Calculated properties

Compound	Space group	Case	Functional	Result
Ba2NiWO6	Fm-3m	(111) surface, ending in half a plane of Ni over BaO3	r²SCAN+U	occupied surface-state energy relative to the VBM 0.28 eV; E$_{CBM}$ − E$_{SS}$ (lowest unoccupied surface state) 0.97 eV; mean in-plane tensile surface stress -0.8 N/m
m-zirconium dioxide	-	missing O atom adjacent to Hf on the Zr site	PBE0	(2+/+) CTL above the VBM 4.09 eV; (+/0) CTL above the VBM 4.40 eV; (0/-) CTL above the VBM 5.39 eV
Y$_{5}$GaS$_{9}$	P$\bar{1}$, #2	(001) face, 2 S termination above Y, from the bulk band edges	r²SCAN+rVV10	E$_{vac}$ − E$_{CBM}$ 4.1 eV
Y$_{6}$ZrO$_{12}$	R$\bar{3}$, #148	(21$\bar{3}$1) face, 2 O (out of 3 O) termination above O, 2 O, Y, Y, Y$_{2}$Zr, Y, Y, 2 O, O, 3 O and 3 O, from the bulk band edges	r2SCAN meta-GGA	E$_{vac}$ − E$_{VBM}$ 5.8 eV